Simulation summary

With harmonic transition-state theory on rev-vdW-DF2, we obtain for the reaction Ir(CH2CHCHCH2)(Cp)* + O* → Ir(CH2CHCCH2)(Cp)* + OH* on Ir(111) (remark: this method missed its lab check on barriers; a lower path, on which other bonds change too, may exist; no saddle was found on the path) a log10 of the forward rate constant in s⁻¹ (200 °C, per site at unit coverages) of 8.9, a log10 of the forward rate constant in s⁻¹ (300 °C, per site at unit coverages) of 9.8, a log10 of the forward rate constant in s⁻¹ (400 °C, per site at unit coverages) of 10.5 and a log10 of the backward rate constant in s⁻¹ (300 °C, per site at unit coverages) of -15.8.

With harmonic transition-state theory on rev-vdW-DF2, we obtain for the reaction WO2F* → WOF* + O* on Si-terminated tetragonal WSi2(112) (remark: this method missed its lab check on barriers; the saddle has no imaginary mode on a rigid slab; the surface itself rearranges; the barrier may be too low, as DFT didn't follow the whole path) a log10 of the forward rate constant in s⁻¹ (200 °C) of 1.0, a log10 of the forward rate constant in s⁻¹ (300 °C) of 3.0 and a log10 of the forward rate constant in s⁻¹ (400 °C) of 4.5.

Calculations on the transformation of surface-bound Ti(NH)Cl into surface-bound Ti(HCl)N on the nitrogen/titanium-terminated (100) face of TiN with harmonic transition-state theory on RPBE//rev-vdW-DF2 (remark: probably too high; no saddle, and the path may rise further; a reactant or product has no intact minimum) yield a log10 of the forward rate constant in s⁻¹ (200 °C) of -14.3, a log10 of the forward rate constant in s⁻¹ (300 °C) of -9.3 and a log10 of the forward rate constant in s⁻¹ (400 °C) of -5.8.

Calculations on *SiHCl3 → *SiCl3 + *H over Mo(110) with harmonic transition-state theory on r2SCAN+rVV10//rev-vdW-DF2 (remark: the same calculation in rev-vdW-DF2 missed its lab check on barriers; it probably has a faster way to split; the saddle is mainly another motion than the bond's breaking) yield a log10 of the forward rate constant in s⁻¹ (200 °C) of 10.4, a log10 of the forward rate constant in s⁻¹ (300 °C) of 10.8, a log10 of the forward rate constant in s⁻¹ (400 °C) of 11.0, a log10 of the backward rate constant in s⁻¹ (300 °C, per site at unit coverages) of -8.9 and a log10 of the reaction probability per collision from the gas (300 °C) of -0.1.

With harmonic transition-state theory on r2SCAN+rVV10//rev-vdW-DF2, we obtain for the reaction CH3CH2CH3* → CH3CH2CH2* + H* on W(110) (remark: the same calculation in rev-vdW-DF2 missed its lab check on barriers) a log10 of the forward rate constant in s⁻¹ (200 °C) of 6.5, a log10 of the forward rate constant in s⁻¹ (300 °C) of 7.4, a log10 of the forward rate constant in s⁻¹ (400 °C) of 8.1, a log10 of the backward rate constant in s⁻¹ (300 °C, per site at unit coverages) of -1.7 and a log10 of the reaction probability per collision from the gas (300 °C) of -3.8.

Calculations on CH2CCH* + O* → CH2CC* + OH* on Cu(111) with harmonic transition-state theory on r2SCAN+rVV10//rev-vdW-DF2 (remark: the same calculation in rev-vdW-DF2 missed its lab check on barriers) yield a log10 of the forward rate constant in s⁻¹ (200 °C, per site at unit coverages) of 4.9, a log10 of the forward rate constant in s⁻¹ (300 °C, per site at unit coverages) of 6.3, a log10 of the forward rate constant in s⁻¹ (400 °C, per site at unit coverages) of 7.3 and a log10 of the backward rate constant in s⁻¹ (300 °C, per site at unit coverages) of 4.3.

Calculations on cyclo[CH2CH2CH2CH2CH2CH2]* → cyclo[CH2CH2CH2CH2CH2CH]* + H* on Si-terminated tetragonal MoSi2(112) with harmonic transition-state theory on rev-vdW-DF2 (remark: this method missed its lab check on barriers) yield a log10 of the forward rate constant in s⁻¹ (200 °C) of -0.7, a log10 of the forward rate constant in s⁻¹ (300 °C) of 1.5, a log10 of the forward rate constant in s⁻¹ (400 °C) of 3.1, a log10 of the backward rate constant in s⁻¹ (300 °C, per site at unit coverages) of -4.7 and a log10 of the reaction probability per collision from the gas (300 °C) of -10.1.

Calculations on the reaction Ru(dmbd)(CO)3* → Ru(dmbd)(CO)2* + CO* on Ru(0001) precovered with 0.6 dmbd per nm² (1.59 nm² cell, dmbd: 2,3-dimethylbutadiene) with harmonic transition-state theory on optB88-vdW//rev-vdW-DF2 (remark: the same calculation in rev-vdW-DF2 missed its lab check on clean surfaces' barriers; a ligand is bound by another atom than usual; may be too fast, as any rise to the separated fragments isn't counted) yield a log10 of the forward rate constant in s⁻¹ (200 °C) of 9.0, a log10 of the forward rate constant in s⁻¹ (300 °C) of 9.6 and a log10 of the forward rate constant in s⁻¹ (400 °C) of 10.0.